## La2SbSe (R-3m), (11-20) surface, t_film = 6.6 Å
vdW-DF-cx results
electronic density of states near the Fermi level (within about 0.2 eV): 0.457 states/eV per atom

## W8Mo (I4/mmm)
SCAN+rVV10 results
electronic density of states near the Fermi level (within about 0.2 eV): 0.433 states/eV per atom

## YCuSb2 (P4/nmm)
r²SCAN results
electronic density of states near the Fermi level (within about 0.2 eV): 0.293 states/eV per atom

## TaAuAg (P4/nmm)
HSE results
electronic density of states near the Fermi level (within about 0.2 eV): 0.319 states/eV per atom